DFT results

[rSCAN] NaLiN2O6 in R-3 (remark: doubtful: it includes the strain energy of another functional's geometry): NaNO3–LiNO3 mixing energy (R-3c endmembers as reference) = 0.714 meV per atom